Calculations on an O atom (bonded to 1 In and 3 Zn; 3.96 Å from the defect) at an O vacancy holding two H (charge 0; as two H on metals; the missing O was bonded to 3 In and 1 Zn; nearest metals In at 2.1 Å, Zn at 2.1 Å, In at 2.2 Å, In at 2.6 Å and Zn at 2.9 Å) in amorphous In-Zn-O with In:Zn = 1:3 with r²SCAN (remark: not checked against measurements; a learned potential made the glass; with the core hole its sign may differ) yield an initial-state oxygen 1s core-electron binding energy minus its mean value in the film without defects of 0.07 eV and a ΔEB(O 1s, initial state) with respect to the same site in the defect-free cell of 0.05 eV.

Calculations on an O atom (neighbours Zn at 1.93 Å (which has 3 O), In at 2.03 Å (5 O), In at 2.06 Å (5 O); 2.8 Å from the defect) at interstitial H (charge -1; as H on metal; nearest metals Zn at 1.6 Å, Zn at 1.7 Å, Ga at 3.1 Å, In at 3.3 Å and In at 3.3 Å) in amorphous In-Ga-Zn oxide (In:Ga:Zn = 3:1:2) with r²SCAN (remark: not checked against measurements; a learned potential made the glass; usually not the lowest form at this charge; without the cell's charged background, about 0.2 eV higher per unit of positive charge; with the core hole its sign may differ) yield an initial-state oxygen 1s core-electron binding energy minus its mean value in the film without defects of -0.40 eV and a ΔEB(O 1s, initial state) with respect to the same site in the defect-free cell of -0.77 eV.

With r²SCAN, we obtain for an O atom (bonded to 3 In and 1 Zn; 3.00 Å from the defect) at an O vacancy (charge 0; the missing O was bonded to 1 In, 1 Ga and 1 Zn; nearest metals In at 1.4 Å, Ga at 1.4 Å, Zn at 2.6 Å, Zn at 3.4 Å and Zn at 3.5 Å) in underdense amorphous InGaZnO4 of density 5.24 g/cm³ (remark: not checked against measurements; a learned potential made the glass; with the core hole its sign may differ) an initial-state oxygen 1s core-electron binding energy minus its mean value in the film without defects of 0.19 eV and a ΔEB(O 1s, initial state) with respect to the same site in the defect-free cell of -0.05 eV.

Calculations on an O atom (bonded to 2 In and 2 Zn; 3.89 Å from the defect) at interstitial H (charge +1; as a hydroxyl; nearest metals In at 2.5 Å, In at 2.7 Å, In at 2.7 Å, Zn at 2.8 Å and Zn at 2.9 Å) in amorphous In-Zn-O with In:Zn = 1:1 with r²SCAN (remark: not checked against measurements; a learned potential made the glass; includes a lasting rearrangement of the glass; without the cell's charged background, about 0.2 eV higher per unit of positive charge; with the core hole its sign may differ) yield an initial-state oxygen 1s core-electron binding energy minus its mean value in the film without defects of 0.48 eV and a ΔEB(O 1s, initial state) with respect to the same site in the defect-free cell of -0.05 eV.